Q: What does N12 give for Ga8Te5Se2S (Pm) (remark: doubtful: it includes the strain energy of another functional's geometry)?
A: The energy relative to the composition-weighted average of Ga8Te5Se3 and Ga8Te5S3 in their Pm forms is 1.163 meV atom⁻¹.